r²SCAN-L run on PtSnS₃Se (Cm), 2D sheet, layer number N = 1 (remark: doubtful: it includes the strain energy of another functional's geometry) finished: formation energy per atom = -0.4 eV atom⁻¹
PET-OMAD-S (machine-learned potential) run on Al₃Ga₇ (C2/m), (110) surface plane, 15.3 Å slab finished: surface energy = 0.6 J/m^2
r²SCAN run on NiMnCa₃O₆ (R-3c), neutral O self-interstitial, 44-atom supercell (remark: not the ground state) finished: total magnetic moment per cell = 20 μB, largest atomic spin magnetic moment = 2.564 μB
HSE06 run on HgCd₂Se₂Te (Imm2), S atom occupying a Te lattice site, 1 in every 5 substituted (remark: doubtful: it includes the strain energy of another functional's geometry) finished: energy of substitution = -0.2 eV
r²SCAN run on BiCaO₂I (Cmcm), S atom occupying an O lattice site, 1 in every 12 substituted finished: energy of substitution = 3.1 eV
HSE06 run on LiNaB₂C₂ (Pmm2) finished: Debye characteristic temperature from elastic data = 1065 K
r²SCAN+SOC run on Ag7Al3 (Pm) (remark: doubtful) finished: DOS near EF (about ±0.4 eV) = 0.239 states/eV per atom
PBEsol run on Hf2CuAs4 (P-4m2), Ni substituting for Cu, 1 in 4 finished: energy of substitution = -0.6 eV
PET-MAD-S 1.6 (machine-learned potential) run on RuNbGe (P-6m2), (11-20) surface plane, 4.2 Å slab finished: surface energy = 2.2 J/m^2
r²SCAN run on Mg3CuAl3Ge2 (P-62m), (10-10) surface, 17.4 Å film finished: work function Φ = 3.9 eV
r²SCAN run on AlZr₅C₂ (P-6m2), Sn atom occupying an Al lattice site, 1 in every 4 substituted finished: a = 3.311 Å, unit cell dimension c = 15.33 Å, average distance from the dopant site to its 12 nearest neighbors = 3.199 Å, per-atom volume change ΔV/V0 = 0.478 %
PBEsol run on Ga₃Ir₂La₂ (C2/m) finished: volume per atom = 20 Å^3/atom